{"compound": "CdInPSe", "space_group": "R3m", "method": "DFT-PBEsol", "harmonic average of the effective mass of holes over crystal directions [mₑ]": 0.113, "Hill shear modulus [GPa]": 23.25, "E_VRH [GPa]": 61.64, "elastic tensor component C11 [GPa]": 95.27, "elastic tensor component C12 [GPa]": 42.03}
{"compound": "SnPbZn2SeTe3", "space_group": "Pm", "method": "BEEF-vdW", "harmonic average of the effective mass of holes over crystal directions [mₑ]": 0.381}
{"compound": "BaSrBiTaO6", "space_group": "R3", "method": "optB88-vdW", "remark": "doubtful", "harmonic average of the effective mass of holes over crystal directions [mₑ]": 0.577}
{"compound": "Rb2CaThTe4", "space_group": "P2/m", "method": "DFT-r2SCAN", "harmonic average of the effective mass of holes over crystal directions [mₑ]": 0.591}